| Crystal | Functional | Remark | Result |
|---|---|---|---|
| the reaction CH3C(CH2)CC(CH2)CH3* + O* → CH3C(CH)CC(CH2)CH3* + OH* on Ru(10-11) | harmonic transition-state theory on optB88-vdW//rev-vdW-DF2 | the same calculation in rev-vdW-DF2 missed its lab check on barriers | log₁₀(k_1/s⁻¹), forward step, per site with θ = 1 for each adsorbed reactant, T = 200 °C 1.8; log₁₀(k_1/s⁻¹), forward step, per site with θ = 1 for each adsorbed reactant, T = 300 °C 3.8; log₁₀(k_1/s⁻¹), forward step, per site with θ = 1 for each adsorbed reactant, T = 400 °C 5.3; log10 of the reverse rate constant in s⁻¹ at 300 °C, per site at unit coverages 5.6 |
| elementary step SiBr2CH3* + * → CH3* + SiBr2* on Mo(110) | harmonic transition-state theory on optB88-vdW//rev-vdW-DF2 | the same calculation in rev-vdW-DF2 missed its lab check on barriers; the path may rise further; only an estimate, as no saddle converged; further bonds break past the saddle | decadic logarithm of the forward rate coefficient in s⁻¹ at 200 °C 10.8; decadic logarithm of the forward rate coefficient in s⁻¹ at 300 °C 11.1; decadic logarithm of the forward rate coefficient in s⁻¹ at 400 °C 11.3; log10 of the reverse rate constant in s⁻¹ at 300 °C, per site at unit coverages 0.0 |